Calculated properties

## YBr (space group P-3m1), sheet, 3 layers
DFT-LDA results
density of states within about 0.2 eV of the Fermi level: 1.377 states/eV per atom